{"compound": "Cs₄HTeCl", "space_group": "I4mm", "method": "r2SCAN+rVV10", "computed minimum direct band gap with spin-orbit coupling [eV]": 2.07}
{"compound": "Zr₇Cs₂CI₁₈", "space_group": "R3̄", "method": "r2SCAN+rVV10", "computed minimum direct band gap with spin-orbit coupling [eV]": 0.18}
{"compound": "ZnTl₂SiSe₄", "space_group": "I4̄2m", "method": "r2SCAN+rVV10", "computed minimum direct band gap with spin-orbit coupling [eV]": 0.62}
{"compound": "K2Tl3NpS6", "space_group": "C2/m", "method": "r2SCAN+rVV10", "computed minimum direct band gap with spin-orbit coupling [eV]": 0.58}
{"compound": "BiCs₃Br₆", "space_group": "P4₂/m", "method": "r2SCAN+rVV10", "computed minimum direct band gap with spin-orbit coupling [eV]": 2.86}
{"compound": "Au₃Na₂RbAs₂", "space_group": "R3̄m", "method": "r2SCAN+rVV10", "computed minimum direct band gap with spin-orbit coupling [eV]": 0.14}
{"compound": "TeSO4", "space_group": "C2/c", "method": "r2SCAN+rVV10", "computed minimum direct band gap with spin-orbit coupling [eV]": 2.88}
{"compound": "SnK₄Se₄", "space_group": "Pnma", "method": "r2SCAN+rVV10", "computed minimum direct band gap with spin-orbit coupling [eV]": 2.10}
{"compound": "Ca₄N₂Te", "space_group": "Cmcm", "method": "r2SCAN meta-GGA", "computed minimum direct band gap with spin-orbit coupling [eV]": 1.20}
{"compound": "SnBi₃K₃S₈", "space_group": "R3̄m", "method": "r2SCAN+rVV10", "computed minimum direct band gap with spin-orbit coupling [eV]": 1.90}
{"compound": "Tl₅RbCl₆", "space_group": "C2/m", "method": "r2SCAN+rVV10", "computed minimum direct band gap with spin-orbit coupling [eV]": 2.81}
{"compound": "NaInHfF6", "space_group": "P-31c", "method": "r2SCAN meta-GGA", "computed minimum direct band gap with spin-orbit coupling [eV]": 4.57}
{"compound": "InTl₂SbCl₆", "space_group": "R3", "method": "r2SCAN+rVV10", "computed minimum direct band gap with spin-orbit coupling [eV]": 2.36}
{"compound": "Cs2TlAlF6", "space_group": "Fm-3m", "method": "r2SCAN meta-GGA", "computed minimum direct band gap with spin-orbit coupling [eV]": 5.77}
{"compound": "Tl₂KRb₃Br₆", "space_group": "C2/m", "method": "r2SCAN+rVV10", "computed minimum direct band gap with spin-orbit coupling [eV]": 3.76}
{"compound": "SnAg₂Cl₄", "space_group": "I4₁/amd", "method": "r2SCAN+rVV10", "computed minimum direct band gap with spin-orbit coupling [eV]": 2.46}
{"compound": "Tl₂NaAsF₆", "space_group": "Fm3̄m", "method": "r2SCAN meta-GGA", "computed minimum direct band gap with spin-orbit coupling [eV]": 3.78}
{"compound": "MgTlAsI₆", "space_group": "P312", "method": "r2SCAN+rVV10", "computed minimum direct band gap with spin-orbit coupling [eV]": 2.07}
{"compound": "CsTlInCl3", "space_group": "C2/m", "method": "r2SCAN+rVV10", "computed minimum direct band gap with spin-orbit coupling [eV]": 1.93}
{"compound": "Ba₂HIO₆", "space_group": "Cm", "method": "r2SCAN meta-GGA", "computed minimum direct band gap with spin-orbit coupling [eV]": 3.07}
{"compound": "Hg3In2Se6", "space_group": "R3", "method": "r2SCAN+rVV10", "computed minimum direct band gap with spin-orbit coupling [eV]": 0.38}
{"compound": "UPb₂Cs₂Te₆", "space_group": "C2/m", "method": "r2SCAN+rVV10", "computed minimum direct band gap with spin-orbit coupling [eV]": 0.55}
{"compound": "GaBiSr₂Se₅", "space_group": "Cmc2₁", "method": "r2SCAN+rVV10", "computed minimum direct band gap with spin-orbit coupling [eV]": 1.43}
{"compound": "CuRa₂O₂Cl", "space_group": "R3̄m", "method": "r2SCAN+rVV10", "computed minimum direct band gap with spin-orbit coupling [eV]": 2.44}